GeBiSbTe4 in I-4m2, tetragonal | GGA-PBEsol | unit cell dimension a 6.080 angstrom | cell parameter along the c axis 11.92 angstrom | density 6.888 g/cm^3 | avg. NN distance rNN 2.991 angstrom
indium nitride in F-43m, cubic | GGA-PBE | unit cell dimension a 5.052 angstrom | density 6.637 g/cm^3 | avg. NN distance rNN 2.187 angstrom | distance from nitrogen to the closest atom in its first coordination shell 2.187 angstrom | d_max from N to its first coordination shell 2.187 angstrom; vs experimental value: a = 4.98 Å (cubic, 300 K), density 6.97 g/cm³ (cubic, X-ray)